Simulation summary

a (001)-oriented SrIrIn<sub>2</sub> surface (space group No. 63) (slab thickness = 12.1 Å) was studied in DFT-PBEsol, where its surface energy per unit area equals 1.00 J m⁻².

Within r2SCAN+SOC, a (010)-oriented IrSn<sub>4</sub> surface (space group No. 68) (slab thickness = 11.5 Å) (remark: doubtful: it includes the strain energy of another functional's geometry) is found to have a surface energy per unit area of 0.68 J m⁻².

Within DFT-r2SCAN, a (10-11)-oriented KSnF<sub>3</sub> surface (space group No. 148) (slab thickness = 5.3 Å) is found to have a surface energy per unit area of 0.29 J m⁻².

a (101)-oriented ScTi<sub>2</sub>Ga<sub>4</sub> surface (space group No. 139) (slab thickness = 8.3 Å) was studied in DFT-r2SCAN, where its surface energy per unit area equals 1.51 J m⁻².